Calculated properties

Q: What does a hydrogen-like model (on r2SCAN's band mass) give for Pb incorporated on the Ta sublattice (Pb_Ta) in HfTaN3 [Pnma] (remark: a hydrogen-like estimate)?
A: The acceptor transition level relative to the valence band maximum is 0.00 eV and the depth ΔE of the deepest defect level from the closer of E_c and E_v is 0.00 eV.

Task: estimate the r2SCAN, against HSE06's band edges result for Mg on B's site in BN [F-43m].
Answer: acceptor transition level relative to the valence band maximum 1.31 eV and depth ΔE of the deepest defect level from the closer of E_c and E_v 1.31 eV

Q: What does a hydrogen-like model (on r2SCAN's band mass) give for C incorporated on the P sublattice (C_P) in BeSiAsP [Cc] (remark: a hydrogen-like estimate)?
A: The acceptor transition level relative to the valence band maximum is 0.05 eV and the depth ΔE of the deepest defect level from the closer of E_c and E_v is 0.05 eV.

Q: What does r2SCAN, against HSE06's band edges give for interstitial Cl in pseudowollastonite-type SrGeO3 [C2/c]?
A: The acceptor transition level relative to the valence band maximum is 2.00 eV and the depth ΔE of the deepest defect level from the closer of E_c and E_v is 2.00 eV.